Calculated properties

* gas-phase dissociation SnMe3(NiPr2) → SnMe2(NiPr2) + CH3: B2GP-PLYP-D3(BJ)//ωB97X-D3(BJ) (remark: not checked against measurements) 0 K bond dissociation energy 2.75 eV